Q: What does r²SCAN+rVV10 give for an MFM capacitor at V = 0 (film: Pca21 Hf0.5Zr0.5O2 (001), both electrodes: TiN (111) with Ti termination) (8 cation planes thick, ordered alloy, rock-salt TiN strained to fit the film, abrupt single-domain model, polarization counted from cubic fluorite, with 1/2 O added and 1/2 H added for each outermost cation at its top interface, polarized away from the top interface) (remark: not checked against measurements; the film became distorted at an interface; the reference film became distorted at an interface; includes any change in the interface's reconstruction)?
A: The hydroxylation energy of the stoichiometric interface relative to O2 and H2 at 0 K, uncorrected is -6.00 eV per OH added.

Task: estimate the LDA on r²SCAN+rVV10 geometries result for an MFM capacitor at V = 0 (film: Pca21 Hf0.5Zr0.5O2 (001), both electrodes: TaN (111) with Ta termination) (8 cation planes thick, ordered alloy, rock-salt TaN strained to fit the film, abrupt single-domain model, polarization counted from cubic fluorite, with 1/2 O added and 1/2 H added for each outermost cation at its top interface, polarized away from the top interface) (remark: not checked against measurements; an electrode reconstructed; an electrode reconstructed in the reference capacitor; includes any change in the interface's reconstruction).
Answer: hydroxylation energy of the stoichiometric interface relative to O2 and H2 at 0 K, uncorrected -5.89 eV per OH added